- α-cristobalite SiO2(101) slab bearing 4.9 single silanols (≡Si-OH) per square nanometer of surface, band of the rock of CH3 bonded to N (mixed with the antisymmetric deformation of CH3 bonded to N; Si-N stretch of N bonded to two C and Si; the highest in wavenumber of 4 such; one mode per cell) at the reacting site after the step O-SiMe3* + SiH(NMe2)3 → O-SiH(NMe2)2* + SiMe3(NMe2) (earlier: SiMe3(NMe2) binds at O-H and loses NMe2 as HNMe2), cell area 1.6 nm²: rev-vdW-DF2 (remark: such values missed their lab check in r2SCAN+rVV10; the product may have lower forms) ν̃_harm 1289 1/cm
- amorphous HfO2 with a surface OH density of 6.7 nm⁻², band of the bend of OH bonded to two Hf (the 5th highest in wavenumber of 6 such; one mode per cell), cell area 1.2 nm²: r2SCAN+rVV10 (remark: such values missed their lab check in r2SCAN+rVV10; one small patch, and a learned potential made the glass) ν̃_harm 661 1/cm, vibrational wavenumber in the harmonic approximation with hydrogen exchanged for deuterium 510 1/cm
- amorphous InGaZnO4 with 6.9 OH per nm², band of the O-H stretch of OH bonded to Ga (one mode per cell) at the reacting site before the step O-H* + AlMe3 → O-AlMe2* + CH4, 1.2 nm² cell: PBEsol (remark: such values missed their lab check in r2SCAN+rVV10; one small patch, and a learned potential made the glass) ν̃_harm 3717 1/cm
- (0001) surface of β-Si3N4 bearing 6.0 NH2 and 6.0 NH per square nanometer, band of the symmetric N-H stretch of weakly hydrogen-bonded NH2 bonded to Si (one mode per cell) at the reacting site after the step N-H* + Hf(NMe2)4 → N-Hf(NMe2)3* + HNMe2, cell area 1.5 nm²: r2SCAN+rVV10 (remark: such values missed their lab check in r2SCAN+rVV10; the product may have lower forms) ν̃_harm 3503 1/cm, vibrational wavenumber in the harmonic approximation with hydrogen exchanged for deuterium 2534 1/cm
- α-Al2O3, complex of a C dopant on an Al site and a F dopant on an O site, charge +3, C1 symmetry, local vibrational mode: the highest of 3: r2SCAN (remark: its lab check passed, but had no case like this) ν_harm 1402 1/cm, vibrational frequency in the harmonic approximation with the defect's C labelled as ¹³C rather than ¹²C 1361 1/cm
- wurtzite GaN (P63mc), Sc on Ga's site next to interstitial N, charge 0, C1 but nearly Cs symmetry, local vibrational mode: the highest of 3, mainly a stretch of N-N: RPBE at r2SCAN's lattice ν_harm 1265 1/cm